Calculations on the gas-phase dissociative ionization e⁻ + As(SMe)3 → As(SMe)2⁺ + SMe + 2 e⁻ with CCSD(T)//ωB97X-D3(BJ) (remark: not checked against measurements) yield a thermochemical onset at 0 K of 9.26 eV.
Calculations on a cluster of 6 Fe atoms on pristine, unpassivated wurtzite ZnO(10-10) (unreacted with the surface) with HSE06+D3(BJ)//r²SCAN+rVV10 (remark: the same calculation in r2SCAN+rVV10 missed its lab check; a larger cell may hold a lower, longer shape; rests on an intact structure that is metastable against reacting with the surface; the program warned about an electronic state; the flat form isn't level) yield an E$_{upright}$/heaped − E$_{flat}$ of 0.15 eV.
With ωB97X-D3(BJ), we obtain for gaseous MgCp(NEt2)⁺ (doublet, cation of: (cyclopentadienyl)(diethylamido)magnesium) a Hirshfeld atomic charge of Mg of 0.60 e, a Hirshfeld charge on the Cp ligand of -0.08 e, a sum of Hirshfeld atomic charges over the diethylamido ligand of 0.47 e, a Hirshfeld spin on Mg of 0.03, a cyclopentadienyl ligand spin population from Hirshfeld analysis of 0.01 and a sum of Hirshfeld atomic spin populations over the diethylamido ligand of 0.96.
Calculations on an O atom (bonded to 1 In and 2 Ga; 3.02 Å from the defect) at interstitial H (charge -1; as H on metal; nearest metals Ga at 1.5 Å, In at 2.3 Å, Ga at 3.4 Å, Ga at 3.7 Å and Zn at 3.8 Å) in amorphous oxide with a metal composition of In:Ga:Zn = 3:2:1 with r2SCAN (remark: not checked against measurements; a learned potential made the glass; usually not the lowest form at this charge; includes a lasting rearrangement of the glass; without the cell's charged background, about 0.2 eV higher per unit of positive charge; with the core hole its sign may differ) yield an O 1s binding energy shift in the initial-state approximation, relative to the O mean in the pristine film of 0.01 eV and an initial-state ΔBE(O 1s) vs. the same atom without the defect of -0.14 eV.